Calculated properties

cubic CoAl (Pm-3m), stretched along [100] with all other stress components relaxed to a constant 4 GPa hydrostatic pressure, stress and strain in excess of their hydrostatic values by r2SCAN (remark: run without spin, though a magnetic state lies lower at the highest stress) => distance between the Co-Co neighbours that the load stretches most (at 12.5% tensile strain) 3.152 Å, distance between the Co-Co neighbours that the load stretches most (at 15% tensile strain) 3.222 Å, distance between the Co-Co neighbours that the load stretches most (at 17.5% tensile strain) 3.292 Å, distance between the Co-Co neighbours that the load stretches most (at 20% tensile strain) 3.362 Å, distance between the Co-Co neighbours that the load stretches most (at 22.5% tensile strain) 3.432 Å, distance between the Co-Co neighbours that the load stretches most (at 25% tensile strain) 3.502 Å
hexagonal Co (P63/mmc), stretched along [0001] with all other stress components relaxed to a constant 2 GPa hydrostatic tension, stress and strain in excess of their hydrostatic values by PBEsol (remark: past the first instability in PBEsol) => distance between the Co-Co neighbours that the load stretches most (at 27.5% tensile strain) 2.887 Å, distance between the Co-Co neighbours that the load stretches most (at 30% tensile strain) 2.930 Å, distance between the Co-Co neighbours that the load stretches most (at 32.5% tensile strain) 2.973 Å